{"formula": "Ta2VGeSi5", "sg": "C2", "xc": "DFT-PBEsol", "density of electronic states g(E) within roughly 0.2 eV on either side of the Fermi level [states/eV per atom]": 0.423, "Hill shear modulus [GPa]": 144.2, "Hill Young's modulus EH [GPa]": 344.0, "polycrystalline Poisson's ratio ν (Hill average)": 0.193, "polycrystalline longitudinal elastic wave velocity vl [km/s]": 6.780, "shear sound speed (polycrystalline) [km/s]": 4.181}
{"formula": "WAlO4", "sg": "Cmmm", "xc": "DFT-PBEsol", "lowest ω_opt(Γ) (< 0 if imaginary) [cm-1]": 146.7}